Calculated properties

Calculations on the (100) surface of RbMoRuAs2 in I-4m2 (7.8 Å film) with DFT-PBE yield a work function of 3.78 eV.
With HSEsol, we obtain for a two-dimensional crystal of WMo₂S₃Se₃ in #8 (2 ML) a theoretical minimum direct band gap of 1.557 eV.
With DFT-r2SCAN, we obtain for Nb replacing Ta (Nb_Ta) (next to 7 Ge and 3 Si) in Ta₃Ge₅Si in #5 (1 in every 9 substituted) a substitution energy E_sub of -0.39 eV.
Calculations on N replacing O (N_O) (next to 1 Cd, 3 Mg and 2 Zn) in Mg₂CdZnO₄ in #12 (dopant: N, 6.25%) with DFT-PBEsol (remark: doubtful) yield a net μ_spin per cell of 0.999 μ_B and a max. atomic spin moment ms of 0.362 μ_B.
Calculations on 2H-WTe₂ in #194 with PBE0@PBE yield a theoretical minimum direct band gap of 2.146 eV.
With DFT-r2SCAN, we obtain for a neutral Si-on-Ni antisite (site 3 of 3) in CoNi3Si4 in Pm (32-atom cell, from the pure elements) (remark: doubtful: it includes the strain energy of another functional's geometry) a formation energy of 2.64 eV.
Calculations on the (0 1 0) face of monoclinic HfO₂ (7.7 Å thick) with DFT-PBEsol yield an average nearest-neighbor distance ⟨dNN⟩ of 2.001 Å, a film thickness (nucleus to nucleus) of 6.721 Å and a minimum interatomic distance of 1.906 Å.
With DFT-HSE06, we obtain for the (112̄0) face of CuPt-ordered In₂PAs (6.3 Å thick) an electron affinity of 4.38 eV.